crystal; case; functional; remark; result
Ge(100)-(2×1), with one H on each dimer atom; reaction Ge-H* + ZrCl4 → Ge-ZrCl3* + HCl (ligand exchange on a hydrogen-ended surface), 1.28 nm² cell; HSE06-D3(BJ)//r²SCAN+rVV10; not checked against measurements; "activation barrier (from the adsorbed state) 1.40 eV; transition-state energy (relative to the separated reactants) 0.58 eV; reverse barrier (from the adsorbed products) 0.21 eV; overall barrier (largest rise from any state to a later one, desorption included) 1.62 eV"
otherwise H-covered Si(001)-2×1 with rebonded SB steps; reaction SiH2Cl2(g) → SiH2Cl* + Cl* (dissociative adsorption) at two neighbouring rebonded atoms at a step's foot (bare Si and bare Si), 4.73 nm² cell; r²SCAN+rVV10; "this method missed its lab check on barriers; a lower path may exist"; "activation barrier (from the adsorbed state) 0.14 eV; transition-state energy (relative to the separated reactants) -0.21 eV; reverse barrier 2.33 eV; overall barrier (largest rise from any state to a later one) 0.14 eV"
amorphous SiO2 surface bearing 4.1 OH per square nanometre; etch step (*O)2Si(OH)2 + HF(g) + NH3(g) → (*O)2SiF(OH) + H2O(g) + NH3(g) (HF replacing OH, with NH3 as the proton's relay), 1.45 nm² cell, Si site starting with 1.60, 1.63, 1.64 and 1.64 Å bonds to O; rev-vdW-DF2//r²SCAN+rVV10; "r2SCAN+rVV10 missed its lab check on barriers; one patch of a glass that a learned potential made; one site of one small amorphous model; the surface is metastable, as it has a lower form"; "activation barrier (from the adsorbed state) 0.92 eV; transition-state energy (relative to the separated reactants) -0.89 eV; reverse barrier (from the adsorbed products) 0.11 eV; overall barrier (largest rise from any state to a later one, desorption included) 1.62 eV"
GeSe glass; reaction Ge-Ge + NH3 → Ge-NH2 + H-Ge of one molecule with one Ge-Ge bond, average of 3 typical bonds; rev-vdW-DF2 on r²SCAN+rVV10 geometries; "barely checked against measurements; a learned potential made the glass; probably about 0.2 eV too low, to judge by coupled cluster on molecules; many such bonds gave no path; at some sites the attacked bond doesn't fully break; at some sites it includes the molecule's move from another atom, where it may react more easily"; activation barrier (from the molecule's lowest state beside the bond) 1.98 eV
hydroxylated anatase-phase TiO2 (001), terminal OH site density 4.7 per nm²; "reaction O-Ti(OtBu)3* + H2O → O-Ti(OH)(OtBu)2* + tBuOH (co-reactant's ligand exchange; following O-H* + Ti(OtBu)4 → O-Ti(OtBu)3* + tBuOH; the grafted Ti is bonded to one O and one OH of the surface), periodic surface cell, 1.28 nm²"; HSE06-D3(BJ)//r²SCAN+rVV10; r2SCAN+rVV10 missed its lab check on barriers; "activation barrier (from the adsorbed state) 0.47 eV; transition-state energy (relative to the separated reactants) -0.14 eV; reverse barrier (from the adsorbed products) 0.02 eV"
bare InP(110) facet; reaction H2S → SH* + H* (dissociative adsorption), periodic surface cell, 1.47 nm²; r²SCAN+rVV10; this method missed its lab check on barriers; "activation barrier (from the adsorbed state) 0.85 eV; transition-state energy (relative to the separated reactants) -0.04 eV; reverse barrier 1.12 eV"
clean GaN(10-10), strained by −1.5% in its plane; "reaction NH3(g) → NH2* + H* (dissociative adsorption; NH2 goes to the Ga atom and H to the N atom) at two bonded surface atoms (bare Ga and bare N), 1.28 nm² cell"; HSE06-D3(BJ)//r²SCAN+rVV10; r2SCAN+rVV10 missed its lab check on barriers; "activation barrier (from the adsorbed state) 0.88 eV; transition-state energy (relative to the separated reactants) -0.81 eV"
clean Ta(110); "reaction Co(C5H5)(CO)* → Co(C5H5)* + CO* (further dissociation; following CoCp(CO)2 → Co(C5H5)(CO)* + CO*; the grafted Co is bonded to four Ta of the surface), periodic surface cell, 1.23 nm²"; rev-vdW-DF2//r²SCAN+rVV10; "not checked against measurements; a structure isn't fully relaxed; its electronic state is in doubt; the saddle may be that of another motion"; "activation barrier 0.91 eV; reverse barrier 0.99 eV"
bare wurtzite ZnO(10-10); "reaction WF5* → WF4* + F* (further dissociation; following WF6 → WF5* + F*; the grafted W is bonded to one O of the surface), 1.34 nm² cell"; RPBE//r²SCAN+rVV10; not checked against measurements; "activation barrier (largest rise from a minimum to a saddle) 0.65 eV; reverse barrier (largest rise from a minimum to a saddle) 0.59 eV"
amorphous Hf2Si2O5N2; reaction Hf-O + NH3 → Hf-NH2 + H-O of one molecule with one Hf-O bond, at one 2.24 Å bond picked for a low transition state, with the attacked Hf bonded to 6 O, and the leaving O to 1 Si and 2 Hf at angles of 98° and 142° to the bond; rev-vdW-DF2 on r²SCAN+rVV10 geometries; "barely checked against measurements; a learned potential made the glass; other bonds change too; probably about 0.2 eV too low, to judge by coupled cluster on molecules; the search is unsure in glasses with a metal; includes the molecule's move from another atom, where it may react more easily"; activation barrier (from the molecule's lowest state beside the bond) 0.30 eV
(110) surface of diamond covered with hydrogen except at the reaction site; "reaction C2H2(g) → C2H2* (addition to dangling bonds; one C atom bonds to each site) at two top atoms that face each other across a trough (bare C and bare C), periodic surface cell, 1.07 nm²"; RPBE//r²SCAN+rVV10; r2SCAN+rVV10 missed its lab check on barriers; "activation barrier (from the adsorbed state) 0.79 eV; transition-state energy (relative to the separated reactants) 0.83 eV; reverse barrier 4.55 eV; overall barrier (largest rise from any state to a later one) 0.83 eV"
hydroxylated α-Al2O3(0001), with 15.3 bridging OH per nm²; reaction O-H* + Cu(acac)2 → O-Cu(acac)* + Hacac (first ligand exchange), 1.37 nm² cell; rev-vdW-DF2//r²SCAN+rVV10; "r2SCAN+rVV10 missed its lab check on barriers; a lower path may exist; the saddle may be that of another motion"; "activation barrier (from the adsorbed state) 1.62 eV; transition-state energy (relative to the separated reactants) 0.00 eV; reverse barrier (from the adsorbed products) 0.38 eV; overall barrier (largest rise from any state to a later one, desorption included) 2.06 eV"